Simulation summary

When Y on Hf's site next to interstitial H in HfO2 (Pca21) (in its lowest form at each charge) is calculated with HSE (remark: the supercell may bias an open shell's anisotropy; not checked against measurements), the Fermi level above EV at which the stable charge state changes between +1 and 0, for a hydrostatic volume change of -1.5% is 0.442 eV, the Fermi level above EV at which the stable charge state changes between +1 and 0, for a hydrostatic volume change of +1.5% is 0.480 eV, the ε(+1/0) − E_VBM at -2% biaxial (001) strain is 0.435 eV, the ε(+1/0) − E_VBM at +2% biaxial (001) strain is 0.484 eV, the thermodynamic transition level ε(+1/0) relative to the valence band maximum, uniaxial stress along [100] giving -1% strain is 0.477 eV and the thermodynamic transition level ε(+1/0) relative to the valence band maximum, uniaxial stress along [100] giving +1% strain is 0.447 eV.

We ran r²SCAN with half a core hole on an O atom (of a hydroxyl; neighbours Zn at 1.99 Å (which has 4 O), Zn at 2.03 Å (4 O), Zn at 2.12 Å (6 O); H at 0.986 Å; 0.99 Å from the defect) at interstitial H (charge +1; as a hydroxyl; nearest metals Zn at 2.3 Å, Zn at 2.4 Å, In at 2.5 Å, Zn at 2.5 Å and Zn at 2.6 Å) in amorphous In-Zn oxide (In:Zn = 1:2) (remark: such values missed their lab check; a learned potential made the glass) and found that its O K-edge absorption onset shift relative to the same atom without the defect is 2.19 eV and its change in oxygen K-edge X-ray absorption centroid energy from that of the same atom without the defect is 1.58 eV.

When the reaction SiH2I2(g) → SiH2I* + I* (dissociative adsorption; SiH2I goes to the Ge rest atom and I to the Ge adatom) at an adatom and the nearest rest atom (bare Ge and bare Ge) on clean Ge(111) 2×2 surface with Ge adatoms (slab model with a 1.66 nm² lateral cell) is calculated with r²SCAN+rVV10 (remark: this method missed its lab check on barriers), the activation energy with respect to the adsorbed reactant is 0.18 eV, the saddle-point energy relative to the separated reactants is -0.37 eV, the activation energy of the reverse reaction is 1.25 eV and the overall reaction barrier, maximum energy rise from any state to a subsequent state is 0.18 eV.

When a Hf atom (in Cl2Hf; bonded to 2 Cl, and to 2 O of the surface) of the adsorbed product of the step O-HfCl3* + H → O-HfCl2* + HCl (earlier: HfCl4 binds at O-H and loses Cl as HCl) on α-cristobalite SiO₂(101) surface with 4.9 single silanol groups per nm² (adsorption density 0.61 nm⁻²) is calculated with HSE06 ΔSCF on r²SCAN+rVV10 geometries (remark: not checked against measurements; the product may have lower forms; about the mean of a spin-split line; less sure for a transition metal in a compound), the Hf 4f7/2 BE shift from Hf with 4 bonded Cl neighbors in HfCl₄ vapor is -2.12 eV.

We ran RPBE on rescaled r²SCAN geometries on an unsupported 1.27-nm-thick nanosheet with (110) faces, made of Al₃Zr (I4/mmm, #139) (D0₂₃, 9 layers, double-sided Al termination, 300 K, conduction along [11̄1̄]) (remark: not checked against measurements) and found that its ballistic conductance per unit width at E − EF = -0.2 eV is 4.98 G₀/nm, its ballistic conductance per unit width at E − EF = -0.1 eV is 5.04 G₀/nm, its ballistic conductance per unit width at E − EF = +0.1 eV is 5.00 G₀/nm and its ballistic conductance per unit width at E − EF = +0.2 eV is 5.17 G₀/nm.

When an Al atom (bonded to 1 N at 1.81 Å and 3 O at 1.81 to 1.84 Å; bonded to the added N; 3.6 Å into the amorphous Al2O3 from the electrode's outer plane) at N on O's site (2.1 Å into the amorphous Al2O3 from the electrode's outer plane) in a stack of TiN(001)/amorphous Al₂O₃/TiN(001) is calculated with r²SCAN ΔSCF (remark: atoms' shifts narrowly missed their lab check; one small model of the interface; the stack has a lower, rebuilt form; the shift's zero is unsure by a few tenths of an eV; the frozen core made Al's shifts 12% off in test molecules), the Al 2p binding energy minus its average over sites 3 to 5.5 Å from the metal in amorphous Al₂O₃ without the defect is -0.69 eV.

When the reaction NiCl2* + TMEDA(g) → NiCl2(TMEDA)* (TMEDA = tetramethylethylenediamine) at the added Ni atom (originally bonded to 3 Ni) on Ni(111) + adatom (periodic surface cell, 1.30 nm² in area) is calculated with rev-vdW-DF2//r²SCAN+rVV10 (remark: not checked against measurements; a state may be metastable), the reaction energy of the ligand uptake step is -1.57 eV.

We ran optB88-vdW//rev-vdW-DF2 on Nb(CH₃)₃Cl₂ on N(CH₃)₂-covered, Si-terminated NbSi₂(101̄2) (N(CH₃)₂ coverage 3.3 nm⁻²) (slab area 1.53 × 10⁻¹⁴ cm² per cell) (remark: the search may have missed a lower arrangement of the layer; a rough estimate, and no saddle; the path's top lies elsewhere) and found that its energy for the molecule to squeeze through the adlayer, with the gas-phase molecule as zero is 0.78 eV.

When a Co atom (in a molecule with no bond to the surface; bonded to 5 C and Co; one of 2 alike) of intact adsorbed dicobalt hexacarbonyl tert-butylacetylene on β-Si3N4(0001) with 6.0 NH2 and 6.0 NH per nm² (coverage 0.67 per nm²) is calculated with HSE06 ΔSCF on r²SCAN+rVV10 geometries (remark: its lab check passed, but had no case like this; its calibration, in a metal, may not carry over; less sure, as electrons probably drifted into a level that the hole pulls down; less sure for a transition metal in a compound), the Co 2p3/2 core ionization energy (relative to the vacuum level of the surface with no adsorbate, calibrated using one experimental peak) is 785.68 eV.

We ran LC-ωPBE-D3(BJ)/SMD//B3LYP-D4 on HF-mediated Sn–O bond scission in the SnO model cluster Sn(OH)-OSnOH in water (3 additional explicit waters, etchant concentration 1 mol/L, via initial coordination of the entering group to the metal) (remark: this method missed its lab check; rough, as its top isn't a saddle; the metal has fewer neighbors than in many solids, so may react far more easily than its film; the metal may hold too few waters; ωB97M-V's barriers on metals are below measured ones; forms with a further bridge, which can be much lower, were left out) and found that its largest free energy barrier at 25 °C measured from the reactants or any preceding minimum is 30.2 kJ mol⁻¹ and its log10 of the Eyring rate constant per bond (s⁻¹) at 25 °C and 1 M etchant is 7.5.

We ran harmonic transition-state theory on r²SCAN+rVV10//rev-vdW-DF2 on the decomposition of WO₂Cl₂* to WO₂Cl* + Cl* over silicon-terminated tetragonal WSi₂(112) with preadsorbed oxygen (12.1 atoms/nm²) (slab area 1.24 × 10⁻¹⁴ cm² per cell) (remark: the same calculation in rev-vdW-DF2 missed its lab check on clean surfaces' barriers; the saddle has no imaginary mode on a rigid slab; the surface itself rearranges; the layer rearranges into a higher form than its reference, and a lower one may exist; may include a further rebuilding of the surface; may be too fast, as any rise to the separated fragments isn't counted) and found that its log10(sr) at 300 °C, with sr the reactive sticking coefficient without blocking by the layer is -1.9.

When an ordered monolayer of the phosphonic acid C2H7O3P (R-PO(OH)2 → RPO3H* + ½ H2, R = ethyl) on bare Au(111) (3.92 molecules per nm², 2 per cell) is calculated with rev-vdW-DF2 (remark: this kind of calculation missed its lab check; without the herringbone reconstruction), the d_SAM (top uncoated-surface atom to top adsorbate atom, excl. H) is 4.9 Å.

When B on Si's site next to P on Si's site in HfSiO4 (I41/amd) (in its lowest form at each charge) is calculated with r²SCAN (remark: the pair may not be bound; not checked against measurements), the transition level ε(0/−2) measured from the VBM is 5.12 eV, the linear pressure coefficient of ε(0/-2) − E_VBM is 24 meV/GPa and the pressure coefficient of EC − ε(0/-2) is 1 meV/GPa.

When the gas-phase addition Mo((CH3)3CN)2Cl2 + SiH2Cl2 → Mo(SiH2ClNC(CH3)3)((CH3)3CN)Cl3 is calculated with ωB97M-V//ωB97X-D3(BJ), the Eckart transmission coefficient for the highest-energy transition state at 100 °C is 1, the Eckart transmission coefficient for the highest-energy transition state at 200 °C is 1, the Eckart transmission coefficient for the highest-energy transition state at 300 °C is 1 and the Eckart transmission coefficient for the highest-energy transition state at 400 °C is 1.

We ran transition-state theory on HSE06-D3(BJ)//r²SCAN+rVV10 on the etch step CF3I(g) → CF3 (on 1 O and 1 Zr) + I (on 2 Zr), with the surface's O-Zr formed (CF3I breaking its C-I bond) on bare monoclinic ZrO2(001) (1.07 nm² cell) (remark: not checked against measurements; the surface is metastable, as it has a lower form) and found that its log10 of the rate in s⁻¹ at which a free site reacts over the barrier with the gas at 1 Torr, 250 °C is -10.1, its log10 of the rate in s⁻¹ at which a free site reacts over the barrier with the gas at 1 Torr, 600 °C is -5.5, its log10 of the rate constant (s⁻¹) from the adsorbed state at 25 °C is -19.0, its log10 of the rate constant (s⁻¹) from the adsorbed state at 250 °C is -5.5 and its log10 of the rate constant (s⁻¹) from the adsorbed state at 600 °C is 1.7.

When the reaction CH2C(CH)NH2* → CH2C(CH)NH* + H* on Al/Cu-terminated θ-CuAl2(101) is calculated with rev-vdW-DF2 (remark: not checked against measurements; the surface itself rearranges; a pose that displaces a surface atom is lower), the ΔEr (each adsorbed species calculated separately) is -0.04 eV.